DFT results

At the HISS+SOC level, the (1 0 0) surface of La$_{2}$AgCu (Pmn2$_{1}$) (9.4 Å slab) shows a DOS near E$_{F}$ (about ±0.2 eV) of 0.848 states/eV per atom.